DFT results

trigonal Sc5Te3 (space group P-31m), indium atom occupying a scandium lattice site (5-fold site), on 1 of 30 sublattice sites; r²SCAN; substitution energy 0.87 eV
orthorhombic Al2GeLa2 (space group Cmcm), (100) face, 4.1 Å slab; rMS-RPBEl (remark: doubtful: the cells may differ in a second way, such as a distortion that only some of them made, so their differences needn't come from the stated change); D(E) averaged from about 0.2 eV below to about 0.2 eV above EF 0.776 states/eV per atom
orthorhombic Ga4O7Sr (space group Pmn21), neutral strontium self-interstitial, 48-atom supercell, elemental reference states; WC (remark: doubtful: it includes the strain energy of another functional's geometry); ΔEf -0.72 eV
trigonal Ba3In4Sr2 (space group P-3m1), (10-11) face, 18.4 Å slab; optPBE-vdW; D(E) averaged from about 0.2 eV below to about 0.2 eV above EF 0.794 states/eV per atom